compound	space group	theory	result
CsO6Te2	R-3m	r²SCAN	share of the lattice thermal conductivity that is tunnelling between modes in r2SCAN at 300 K 15 %; ratio of the best direction's lattice thermal conductivity to the worst's at 300 K by the Boltzmann equation in r2SCAN 1.03; lattice thermal conductivity in its worst direction at 300 K by the Boltzmann equation in r2SCAN 2.50 W/(m K); mean width of the phonons, as a share of their frequency, in r2SCAN at 300 K 2.5 %; lattice thermal conductivity in its best direction at 300 K by the Boltzmann equation in r2SCAN 2.58 W/(m K); free path beyond which half of the heat is carried at 300 K by the Boltzmann equation in r2SCAN 11.5 nm
Cs6WO6	R-3	r²SCAN	share of the lattice thermal conductivity that is tunnelling between modes in r2SCAN at 300 K 14 %; mean width of the phonons, as a share of their frequency, in r2SCAN at 300 K 3.6 %; lattice thermal conductivity in its best direction at 300 K by the Boltzmann equation in r2SCAN 1.38 W/(m K); free path beyond which half of the heat is carried at 300 K by the Boltzmann equation in r2SCAN 15.6 nm; mean lattice thermal conductivity with one isotope of each element at 300 K by the Boltzmann equation in r2SCAN 1.24 W/(m K); share of the heat-carrying phonons' scattering that is by four-phonon collisions at 300 K by the Boltzmann equation in r2SCAN 8 %
Ag3NaO2	Ibam	r²SCAN	share of the lattice thermal conductivity that is tunnelling between modes in r2SCAN at 300 K 9 %; ratio of the best direction's lattice thermal conductivity to the worst's at 300 K by the Boltzmann equation in r2SCAN 2.43; lattice thermal conductivity in its worst direction at 300 K by the Boltzmann equation in r2SCAN 1.38 W/(m K); mean width of the phonons, as a share of their frequency, in r2SCAN at 300 K 2.7 %; lattice thermal conductivity in its best direction at 300 K by the Boltzmann equation in r2SCAN 3.35 W/(m K); free path beyond which half of the heat is carried at 300 K by the Boltzmann equation in r2SCAN 7.4 nm